First-principles data

perturbation theory (r2SCAN) run on trigonal PdO2 (#164), temperature: 300, bands: hse06, carriers: holes, doping: 20 finished: clamped-ion permittivity ε_∞ used for AMSET transport calculations = 10.2
r2SCAN+rVV10, for the best-conducting or the mean polarisation run on tetragonal TmS2 (#129) finished: first plasmon energy E_p (best-conducting or mean polarisation) = 2.62 eV